First-principles data

β-Si3N4(10-10) with 4.5 NH2 and 4.5 NH per nm², surface N atom (bonded to 3 H and Si; donating 2 H bonds to N, donating an H bond to O; level with the adsorbate-free surface's top heavy atom) beside reacted acetylacetone (enol) (split into C5H7O2 (with no bond to the surface) and H (on N)), coverage 0.76 per nm² / r2SCAN+rVV10 (remark: other products may be lower) / d_min(N–H): 1.03 Å / largest bond length d(N–H): 1.05 Å / N–Si bond length: 1.82 Å / shortest H···N distance as hydrogen-bond donor: 1.82 Å / H···O hydrogen-bond length (as donor): 1.72 Å